Calculated properties

Calculations on hydrogen interstitial (H_i) in amorphous In-Ga oxide with In:Ga = 3:1 (180-atom sample no. 1) with r2SCAN + transition-state theory (remark: a learned potential made the glass; the activation energy is too high, to judge by measurements) yield a log10 of the defect's diffusivity in cm²/s (charge +1, at 100 °C) of -19.1, a log10 of the defect's diffusivity in cm²/s (charge +1, at 200 °C) of -15.3, a log10 of the defect's diffusivity in cm²/s (charge +1, at 300 °C) of -12.8 and a log10 of the defect's diffusivity in cm²/s (charge +1, at 400 °C) of -11.0.
With r2SCAN, we obtain for an O atom (bonded to 1 Ga and 3 Zn; 3.46 Å from the defect) at interstitial H (charge -1; as a hydroxyl; nearest metals Ga at 2.3 Å, Zn at 2.3 Å, Zn at 2.4 Å, Zn at 2.6 Å and Zn at 2.7 Å) in amorphous Ga-Zn oxide (Ga:Zn = 1:2) (remark: not checked against measurements; a learned potential made the glass; metals trap two of the electrons, and in HSE06 such forms are almost never as stable as charge +1; includes a lasting rearrangement of the glass; without the cell's charged background, about 0.2 eV higher per unit of positive charge; with the core hole its sign may differ) an initial-state O 1s binding-energy shift (relative to its element's mean in the defect-free film) of -0.35 eV and an initial-state O 1s binding-energy shift (relative to the same atom without the defect) of -0.21 eV.
Calculations on the reaction [Ce(H2O)8]³⁺ + SO4²⁻ ⇌ [Ce(SO4)(H2O)7]⁺ + H2O in aqueous solution (ligand, in any protonation state: sulfate) with ωB97M-V/C-PCM//B3LYP-D4 with no outer waters (remark: the same calculation in ωB97M-V/SMD missed its lab check) yield a log10 of the binding constant at 25 °C of 19.7.
With r2SCAN+rVV10, we obtain for a free-standing (110) slab of monoclinic (P21/c) HfO2 with 8 cation layers (bare) (remark: not checked against measurements; the k-mesh can miss a band edge) an electron affinity (from the bulk band edge, mean of both faces) of 1.63 eV.
Calculations on the gas-phase dissociation Hacac⁻ → CH3C(OH)CHCO⁻ (rearranged) + CH3 (parent molecule: acetylacetone (enol)) with ωB97M-V//ωB97X-D3(BJ) (remark: not checked against measurements; more diffuse functions might bind the anion more; the ion is at best metastable; a dipole-bound anion wouldn't show in this basis) yield a dissociation energy at 0 K of 0.83 eV.
With harmonic transition-state theory on optB88-vdW//rev-vdW-DF2, we obtain for the SiH4* + Cl* → SiH3* + HCl* step on the (111) surface of NiSi with mixed Ni/Si termination (remark: the same calculation in rev-vdW-DF2 missed its lab check on barriers; DFT didn't follow the whole path) a log10 of the forward rate constant in s⁻¹ (200 °C, per site at unit coverages) of -3.6, a log10 of the forward rate constant in s⁻¹ (300 °C, per site at unit coverages) of -1.1, a log10 of the forward rate constant in s⁻¹ (400 °C, per site at unit coverages) of 0.7 and a log10 of the backward rate constant in s⁻¹ (300 °C, per site at unit coverages) of 5.2.
Calculations on hexagonal NiLaP [P63/mmc] with r2SCAN yield a lattice constant a of 4.011 Å and a lattice constant c of 16.516 Å.
Calculations on gaseous SiCl (name: chlorosilylidyne radical) with ωB97M-V//ωB97X-D3(BJ) yield a Si 3p share of the extra electron's orbital in the relaxed anion of 92 %, a Cl 3p share of the extra electron's orbital in the relaxed anion of 7 % and a root-mean-square radius of the extra electron's orbital in the relaxed anion of 2.0 Å.
With rev-vdW-DF2 on r2SCAN+rVV10 geometries, we obtain for one Mo atom on free-standing monolayer 1H-WSe2 with two Se vacancies, one in each face and as close as they can be (remark: the same calculation in r2SCAN+rVV10 missed its lab check) a binding energy (at its deepest site, against the free atom, positive if bound) of 4.14 eV, an energy relative to the free atom (at the transition state for passing through) of -2.08 eV, an energy relative to an adatom on the pristine sheet (at its deepest site) of -3.31 eV and an energy relative to an adatom on the pristine sheet (at the transition state for passing through) of -1.25 eV.
Calculations on Sc-doped polar orthorhombic Hf0.5Zr0.5O2 (Pca2₁) with Sc on 6.25% of cation sites and charge-compensating vacancies on 1.56% of O sites ((111) film at +3% biaxial strain, one quasi-random Hf15Zr15Sc2O63 cell) with r2SCAN (remark: not checked against measurements) yield a calculated band gap (counting any defect levels) of 4.05 eV.
With RPBE at r2SCAN's lattice, we obtain for the hydrogen-vacancy pair (H(i)–V(Si)) in quartz (SiO2) [P3221] (charge +1, C1 symmetry, local vibrational mode: the highest of 3 found about its light atoms, mainly a stretch of O-H) (remark: further local modes may be missing; may depend on the cell's size and k-points) a harmonic wavenumber of 3732 cm-1.
With detailed balance with unit sticking on r2SCAN+rVV10//rev-vdW-DF2, we obtain for SiCl2F2 adsorbed on the Si-terminated TaSi2(10-12) surface (remark: the same calculation in rev-vdW-DF2 missed its lab check on binding energies) a log10 of the desorption rate constant in s⁻¹ (200 °C) of 12.9, a log10 of the desorption rate constant in s⁻¹ (300 °C) of 13.4 and a log10 of the desorption rate constant in s⁻¹ (400 °C) of 13.7.
With ωB97M-V//ωB97X-D3(BJ), we obtain for the gas-phase dissociation InHEt2⁺ → InEt2 + H⁺ (remark: not checked against measurements) a dissociation energy at 0 K of 8.69 eV.
Calculations on the W/Ta2N/W sandwich with bcc (110) leads and ~10 Å of melt-quenched Ta2N (the lowest in energy of 3 small samples, listed from the bottom up, close-packed rows parallel) with r2SCAN (remark: this method missed its lab check; a learned potential made the glass; the film is partly ordered; it has moments that may be an artifact) yield a rigid work of separation (at the weakest rigid cut) of 5.30 J/m², a relaxed work of separation (at the weakest rigid cut) of 3.98 J/m², a rigid work of separation (between the lower W and the Ta2N) of 6.16 J/m² and a rigid work of separation (between the Ta2N and the upper W) of 5.85 J/m².
With B2GP-PLYP-D3(BJ)//ωB97X-D3(BJ), we obtain for the gas-phase dissociative electron attachment e⁻ + VCl3(NHMe) → VCl2(NHMe)⁻ + Cl (remark: not checked against measurements; spin-contaminated) a thermochemical threshold energy at 0 K of 1.17 eV.
Calculations on the reaction O-H* + SnCl4 → O-SnCl3* + HCl on a-Si2N2O (NH2: 1.7 nm⁻², OH: 3.4 nm⁻², NH: 3.4 nm⁻²) (1.18 nm² cell) with rev-vdW-DF2//r2SCAN+rVV10 (remark: not checked against measurements; its edge-sharing tetrahedra may be unusually reactive; one patch of a glass that a learned potential made; the slab has a lower form) yield a reaction energy (from the separated reactants to the adsorbed products) of -0.29 eV, a reaction energy (from the separated reactants to the separated products) of -0.07 eV and a desorption energy of the gaseous product of 0.22 eV.